{"compound": "SiO2 on 4H-SiC(0001) and (000-1) (model 4)", "system": "model's only C atom bonded to three C and one H in the 4H-SiC in a stack", "method": "PBEsol on HSE06 geometries", "remark": "atoms' shifts narrowly missed their lab check; one small model of the interface", "initial-state C 1s binding-energy shift (relative to the mean line inside the 4H-SiC) [eV]": 2.16}